- monoclinic O2Zr, Sc–Ca defect pair (Sc_Zr–Ca_Zr): DFT-HSE06 (remark: the host may rearrange around Ca_Zr–Sc_Zr(0); the host may rearrange around Ca_Zr(0)) binding energy (positive if they attract) (Ca_Zr(0) + Sc_Zr(0) → Ca_Zr–Sc_Zr(0)) 0.85 eV
- baddeleyite-type HfO2, Sn–N defect pair (Sn_Hf–N_O): DFT-HSE06 (remark: the host may rearrange around N_O–Sn_Hf(+5); the host may rearrange around N_O(+6); N_O(+6) may not be converged) binding energy (positive if they attract) (Fermi level at the host's own trapped hole's level) -0.20 eV
- CaF2 (Fm-3m), F–Y defect pair (F_i–Y_Ca): DFT-HSE06 binding energy (positive if they attract) (Y_Ca(+1) + F_i(0) → Y_Ca–F_i(+1)) 0.02 eV, binding energy (positive if they attract) (Y_Ca(+1) + F_i(-1) → Y_Ca–F_i(0)) 0.61 eV
- alpha-Al2O3, Si–C defect pair (Si_Al–C_O): DFT-HSE06 (remark: C_O–Si_Al(+5) has rearranged away from the named sites; C_O–Si_Al(+5) may not be converged; the host may rearrange around C_O–Si_Al(+5); C_O(+4) may not be converged) binding energy (positive if they attract) (C_O(+4) + Si_Al(+1) → C_O–Si_Al(+5)) -0.88 eV
- rhombohedral AlLaO3 (R-3c), vacancy–Hf defect pair (V_Al–Hf_Al): DFT-r2SCAN binding energy (positive if they attract) (Hf_Al(+1) + v_Al(-3) → Hf_Al–v_Al(-2)) 0.16 eV
- α-quartz O2Si, S–C defect pair (S_O–C_Si): DFT-HSE06 (remark: C_Si–S_O can rearrange into a lower defect) binding energy (positive if they attract) (C_Si(0) + S_O(+1) → C_Si–S_O(+1)) 1.36 eV, binding energy (positive if they attract) (C_Si(0) + S_O(0) → C_Si–S_O(0)) 0.91 eV, binding energy (positive if they attract) (C_Si(0) + S_O(0) + e⁻ → C_Si–S_O(-1)) 1.46 eV
- β-Ga2O3 (C2/m), Sn–Cl defect pair (Sn_Ga–Cl_O): DFT-r2SCAN binding energy (positive if they attract) (Cl_O(+1) + Sn_Ga(+1) → Cl_O–Sn_Ga(+2)) -0.86 eV
- diamond cubic Si (Fd-3m), N–Ge defect pair (N_i–Ge_Si): DFT-HSE06 binding energy (positive if they attract) (Ge_Si(0) + N_i(+1) → Ge_Si–N_i(+1)) 0.10 eV, binding energy (positive if they attract) (Ge_Si(0) + N_i(0) → Ge_Si–N_i(0)) 0.09 eV, binding energy (positive if they attract) (Ge_Si(0) + N_i(-1) → Ge_Si–N_i(-1)) 0.02 eV
- c-BN, vacancy–vacancy defect pair (V_N–V_B): PBE0 (remark: v_B(-3) may not be converged; v_N can rearrange into a lower defect) binding energy (positive if they attract) (v_B(-3) + v_N(+1) → v_B–v_N(-2)) 4.08 eV
- wurtzite AlN, H–O defect pair (H_i–O_N): DFT-r2SCAN binding energy (positive if they attract) (O_N(+1) + H_i(+1) → O_N–H_i(+2)) -0.61 eV, binding energy (positive if they attract) (O_N(+1) + H_i(-1) → O_N–H_i(0)) 1.00 eV
- wurtzite BeO (P63mc), vacancy–F defect pair (V_O–F_O): DFT-HSE06 (remark: F_O–v_O(-2) has rearranged away from the named sites; some electrons of F_O(-3) may be the host's own; some electrons of v_O(-4) may be the host's own; v_O(-4) has rearranged away from the named sites; v_O(-4) may not be converged; the host may rearrange around v_O(-4)) binding energy (positive if they attract) (Fermi level at the conduction band's bottom) -2.69 eV
- hafnon (HfO4Si), Si–B defect pair (Si_Hf–B_Si): DFT-HSE06 binding energy (positive if they attract) (Fermi level at mid-gap) 1.10 eV, binding energy (positive if they attract) (Fermi level at the conduction band's bottom) -0.37 eV, binding energy (positive if they attract) (between neutral defects) 1.46 eV
- wurtzite OZn, H–Mg defect pair (H_i–Mg_Zn): DFT-r2SCAN binding energy (positive if they attract) (Mg_Zn(0) + H_i(+1) → Mg_Zn–H_i(+1)) 0.01 eV
- A-type La2O3, vacancy–Y defect pair (V_La–Y_La): PBE0 (remark: the host may rearrange around Y_La–v_La(-1); the host may rearrange around v_La(-1)) binding energy (positive if they attract) (Y_La(0) + v_La(-1) → Y_La–v_La(-1)) 0.40 eV
- wurtzite GaN, F–Mg defect pair (F_i–Mg_Ga): DFT-HSE06 (remark: Mg_Ga–F_i can rearrange into a lower defect; F_i can rearrange into a lower defect) binding energy (positive if they attract) (Mg_Ga(-1) + F_i(+1) → Mg_Ga–F_i(0)) 1.23 eV, binding energy (positive if they attract) (Mg_Ga(-1) + F_i(0) → Mg_Ga–F_i(-1)) 0.74 eV, binding energy (positive if they attract) (Mg_Ga(-1) + F_i(-1) → Mg_Ga–F_i(-2)) 0.03 eV
- MgO (Fm-3m), H–N defect pair (H_i–N_O): DFT-r2SCAN binding energy (positive if they attract) (N_O(0) + H_i(+1) → N_O–H_i(+1)) 1.04 eV, binding energy (positive if they attract) (N_O(-1) + H_i(+1) → N_O–H_i(0)) 2.63 eV, binding energy (positive if they attract) (N_O(-1) + H_i(-1) → N_O–H_i(-2)) -0.34 eV
- ordered Hf0.5Zr0.5O2 (Pc), Sr–Al defect pair (Sr_Hf–Al_Hf), compositionally ordered alloy: DFT-r2SCAN (remark: the host may rearrange around Al_Hf–Sr_Hf(0)) binding energy (positive if they attract) (Al_Hf(0) + Sr_Hf(0) → Al_Hf–Sr_Hf(0)) 1.23 eV
- zinc blende Si0.5Ge0.5, H–Sb defect pair (H_i–Sb_Si), compositionally ordered alloy: DFT-HSE06 (remark: Sb_Si–H_i(0) can rearrange into a lower defect; Sb_Si–H_i can rearrange into a lower defect) binding energy (positive if they attract) (Fermi level at mid-gap) 0.44 eV, binding energy (positive if they attract) (Fermi level at the conduction band's bottom) 0.44 eV, binding energy (positive if they attract) (between neutral defects) 1.35 eV
- ZB AsGa, Zn–Mg defect pair (Zn_Ga–Mg_Ga): DFT-HSE06 binding energy (positive if they attract) (Fermi level at mid-gap) -0.29 eV, binding energy (positive if they attract) (Fermi level at the conduction band's bottom) -0.29 eV
- zinc blende GaP (F-43m), Mg–Cd defect pair (Mg_Ga–Cd_Ga): DFT-HSE06 binding energy (positive if they attract) (Fermi level at the valence band's top) 0.20 eV, binding energy (positive if they attract) (Fermi level at mid-gap) -0.35 eV, binding energy (positive if they attract) (Fermi level at the conduction band's bottom) -0.35 eV, binding energy (positive if they attract) (between neutral defects) 0.20 eV
- 4H-CSi, C–Ti defect pair (C_i–Ti_Si): DFT-r2SCAN binding energy (positive if they attract) (Ti_Si(0) + C_i(+2) → Ti_Si–C_i(+2)) 0.89 eV, binding energy (positive if they attract) (Ti_Si(0) + C_i(0) → Ti_Si–C_i(0)) 1.33 eV, binding energy (positive if they attract) (Ti_Si(0) + C_i(-1) → Ti_Si–C_i(-1)) 1.67 eV, binding energy (positive if they attract) (Ti_Si(0) + C_i(-2) → Ti_Si–C_i(-2)) 1.75 eV
- cubic Y2O3 (Ia-3), F on O's site next to a vacancy of O: DFT-r2SCAN binding energy (positive if they attract) (F_O(+1) + v_O(+2) → F_O–v_O(+3)) -0.50 eV, binding energy (positive if they attract) (F_O(+1) + v_O(+1) → F_O–v_O(+2)) -0.25 eV, binding energy (positive if they attract) (F_O(+1) + v_O(0) → F_O–v_O(+1)) 0.06 eV, binding energy (positive if they attract) (F_O(0) + v_O(0) → F_O–v_O(0)) 0.18 eV, binding energy (positive if they attract) (F_O(-1) + v_O(-1) → F_O–v_O(-2)) -0.06 eV
- GaInO4Zn (P2/m), Sn–Mg defect pair (Sn_In–Mg_Zn), compositionally ordered alloy: DFT-r2SCAN binding energy (positive if they attract) (Mg_Zn(0) + Sn_In(+1) → Mg_Zn–Sn_In(+1)) 0.01 eV